Calculated properties

low-cristobalite SiO$_{2}$(101) (single-silanol coverage: 4.9 nm⁻²), band of the antisymmetric Si-O stretch of O bonded to two Si (one mode per cell) at the reacting site after the step O-H* + Si(nPr)(OMe)3 → O-Si(OMe)3* + C3H8, cell area 1.6 nm²; GGA-PBEsol (remark: the product may have lower forms); avg. bond length (stretching bonds): 1.622 angstrom
a-Si$_{3}$N$_{4}$ with 4.3 NH$_{2}$ sites/nm² and 4.3 NH sites/nm², band of the N-H stretch of NH bonded to two Si (one mode per cell) at the reacting site before the step N-H* + Hf(NMe2)4 → N-Hf(NMe2)3* + HNMe2, cell area 1.2 nm²; GGA-PBEsol (remark: one small patch, and a learned potential made the glass); avg. bond length (stretching bonds): 1.021 angstrom